one Li atom on free-standing monolayer GaS with one S vacancy in the upper face
functional: RPBE on r2SCAN+rVV10 geometries
remark: the same calculation in r2SCAN+rVV10 missed its lab check; a site away from the opening is lower
adsorption energy at the most stable site, relative to the isolated atom (positive = bound): 1.91 eV
most favorable site energy, adatom on the perfect sheet as reference: -0.96 eV

one Pb atom on free-standing monolayer h-BN with a single N vacancy
functional: RPBE on r2SCAN+rVV10 geometries
remark: the same calculation in r2SCAN+rVV10 missed its lab check
adsorption energy at the most stable site, relative to the isolated atom (positive = bound): 1.48 eV
transition-state energy for penetration relative to the free atom: 4.93 eV
most favorable site energy, adatom on the perfect sheet as reference: -1.46 eV
energy difference between the penetration transition state and an adatom on the pristine sheet, positive if the transition state is higher: 4.95 eV

copper (Fm-3m, cubic), substitutional-interstitial Ag-N pair (Ag on the Cu site), 108-site supercell, pair separation 3.06 Å, 3 common host neighbors, N coordinated by 6 Cu
functional: PBEsol on rescaled r2SCAN geometries
remark: not checked against measurements
binding energy E_b (positive values indicate an attractive interaction): 0.087 eV

one Co atom on free-standing pristine monolayer 1T-SnS2
functional: RPBE on r2SCAN+rVV10 geometries
remark: the same calculation in r2SCAN+rVV10 missed its lab check
adsorption energy at the most stable site, relative to the isolated atom (positive = bound): 3.64 eV
transition-state energy for penetration relative to the free atom: -1.56 eV

one Hf atom on free-standing pristine monolayer 1T-HfSe2
functional: r2SCAN+rVV10
remark: this method missed its lab check; may not be converged
adsorption energy at the most stable site, relative to the isolated atom (positive = bound): 4.51 eV
transition-state energy for penetration relative to the free atom: -2.82 eV
energy change on moving one Hf atom from the bulk to its most stable site: 2.18 eV
energy at the through-sheet saddle point with respect to bulk hafnium: 3.86 eV

lone palladium (Pd) atom on free-standing pristine monolayer 1H-WSe₂, lattice stretched 6% in both in-plane directions
functional: HSE06+rVV10 on r2SCAN+rVV10 geometries
remark: the same calculation in r2SCAN+rVV10 missed its lab check
adsorption energy at the most stable site, relative to the isolated atom (positive = bound): 2.27 eV
transition-state energy for penetration relative to the free atom: -0.78 eV

isolated Pt atom on free-standing monolayer 1H-MoS₂ containing a tilt grain boundary of misorientation angle 21.8° made of 5- and 7-membered rings with Mo-Mo homoelemental bonds
functional: rev-vdW-DF2 on r2SCAN+rVV10 geometries
remark: the same calculation in r2SCAN+rVV10 missed its lab check
adsorption energy at the most stable site, relative to the isolated atom (positive = bound): 5.25 eV
transition-state energy for penetration relative to the free atom: -3.61 eV
most favorable site energy, adatom on the perfect sheet as reference: -2.16 eV
energy difference between the penetration transition state and an adatom on the pristine sheet, positive if the transition state is higher: -0.53 eV

Co adatom on free-standing 1H-WSe₂ monolayer with a W monovacancy
functional: r2SCAN+rVV10
remark: this method missed its lab check
adsorption energy at the most stable site, relative to the isolated atom (positive = bound): 7.29 eV
energy change on moving one Co atom from the bulk to its most stable site: -2.39 eV
most favorable site energy, adatom on the perfect sheet as reference: -5.57 eV

single Co atom on unsupported 1H-phase MoSe₂ monolayer with one substitutional O at an upper-face Se site
functional: RPBE on r2SCAN+rVV10 geometries
remark: the same calculation in r2SCAN+rVV10 missed its lab check
adsorption energy at the most stable site, relative to the isolated atom (positive = bound): 1.32 eV
transition-state energy for penetration relative to the free atom: 0.13 eV
most favorable site energy, adatom on the perfect sheet as reference: 0.26 eV
energy difference between the penetration transition state and an adatom on the pristine sheet, positive if the transition state is higher: 1.71 eV

single Ga atom on suspended single-layer GaSe with one V_Se in the top face
functional: rev-vdW-DF2 on r2SCAN+rVV10 geometries
remark: the same calculation in r2SCAN+rVV10 missed its lab check; may not be converged
adsorption energy at the most stable site, relative to the isolated atom (positive = bound): 1.94 eV
transition-state energy for penetration relative to the free atom: 0.31 eV
most favorable site energy, adatom on the perfect sheet as reference: -1.00 eV
energy difference between the penetration transition state and an adatom on the pristine sheet, positive if the transition state is higher: 1.25 eV

single Rh atom on Se-deficient freestanding monolayer 1T-PtSe₂, one Se atom removed from the top surface
functional: HSE06+rVV10 on r2SCAN+rVV10 geometries
remark: the same calculation in r2SCAN+rVV10 missed its lab check; a lower state that displaces an atom of the sheet isn't counted
adsorption energy at the most stable site, relative to the isolated atom (positive = bound): 4.70 eV
most favorable site energy, adatom on the perfect sheet as reference: -2.22 eV

Ca adatom on free-standing graphene with a tetravacancy (one C and its three nearest neighbours removed)
functional: r2SCAN+rVV10
remark: this method missed its lab check
adsorption energy at the most stable site, relative to the isolated atom (positive = bound): 4.36 eV
transition-state energy for penetration relative to the free atom: -3.62 eV
energy change on moving one Ca atom from the bulk to its most stable site: -2.12 eV
energy at the through-sheet saddle point with respect to bulk calcium: -1.39 eV
most favorable site energy, adatom on the perfect sheet as reference: -3.16 eV
energy difference between the penetration transition state and an adatom on the pristine sheet, positive if the transition state is higher: -2.43 eV

Ga adatom on freestanding h-BN monolayer with one B vacancy and 3 O substituents on its rim
functional: r2SCAN+rVV10
remark: this method missed its lab check
adsorption energy at the most stable site, relative to the isolated atom (positive = bound): 0.47 eV
transition-state energy for penetration relative to the free atom: 2.68 eV
energy change on moving one Ga atom from the bulk to its most stable site: 2.56 eV
energy at the through-sheet saddle point with respect to bulk gallium: 5.71 eV
most favorable site energy, adatom on the perfect sheet as reference: -0.15 eV
energy difference between the penetration transition state and an adatom on the pristine sheet, positive if the transition state is higher: 3.01 eV

Fe (single atom) / free-standing pristine 1L 1H-WS₂
functional: rev-vdW-DF2 on r2SCAN+rVV10 geometries
remark: the same calculation in r2SCAN+rVV10 missed its lab check
adsorption energy at the most stable site, relative to the isolated atom (positive = bound): 1.95 eV
transition-state energy for penetration relative to the free atom: 0.62 eV

ruthenium (P6₃/mmc, hexagonal), interstitial H-H pair, 96-site supercell, H–H distance 2.25 Å, 3 shared host neighbors, each H coordinated by 6 Ru
functional: PBEsol on rescaled r2SCAN geometries
remark: not checked against measurements
binding energy E_b (positive values indicate an attractive interaction): -0.030 eV

one Pt atom on free-standing monolayer h-BN with a six-atom hole (one ring) whose 6 rim atoms each carry one H
functional: HSE06+rVV10 on r2SCAN+rVV10 geometries
remark: the same calculation in r2SCAN+rVV10 missed its lab check; a lower state that displaces an atom of the sheet isn't counted
adsorption energy at the most stable site, relative to the isolated atom (positive = bound): 1.72 eV
most favorable site energy, adatom on the perfect sheet as reference: -0.16 eV